Computed values

Y2BiO2(103)/InGaP2(100) [zincblende (110)] was studied in r²SCAN+rVV10 (remark: this method failed a lab check: work of separation), where its interface separation energy equals 0.849 J/m^2. Pnma CaZrO3(001) on P-4m2 AlGaAs2(100) [zincblende (110)] was studied in r²SCAN+rVV10, where its interface separation energy equals 1.87 J/m^2, its shortest film–substrate distance equals 1.77 angstrom and its interfacial dipole energy equals -1.71 eV. Within r²SCAN+rVV10, Cr3C2(001)/NiSi(001) is found to have an interface separation energy of 3.89 J/m^2, a shortest film–substrate distance of 1.96 angstrom and a Φ(Cr3C2) − Φ(NiSi) of 0.246 eV. InSb(110)/Si(110) was studied in r²SCAN+rVV10, where its interface separation energy equals 1.65 J/m^2, its shortest film–substrate distance equals 2.53 angstrom and its interfacial dipole energy equals -0.720 eV. Within r²SCAN+rVV10, Sn(100)/LaGa2(10-11) is found to have an interface separation energy of 1.58 J/m^2, a shortest film–substrate distance of 2.79 angstrom and a Φ(Sn) − Φ(LaGa2) of 0.444 eV. RhF3(01-12)/LaBO3(101) was studied in r²SCAN+rVV10, where its interface separation energy equals 1.47 J/m^2, its shortest film–substrate distance equals 2.02 angstrom and its interfacial dipole energy equals 3.00 eV. TeO2(100)/CoF2(100) was studied in r²SCAN+rVV10, where its interface separation energy equals 0.487 J/m^2, its shortest film–substrate distance equals 2.01 angstrom and its interfacial dipole energy equals -1.61 eV. Within r²SCAN+rVV10, a Pt3Sn(111)/MgO(110) stack (remark: this method failed a lab check: a work of adhesion's change between two substrates) is found to have a work of interfacial separation per unit area of 1.77 J/m^2, a work of adhesion (capped at twice the metal surface energy) of 1.77 J/m^2 and a Young contact angle θY of 87.8 degrees.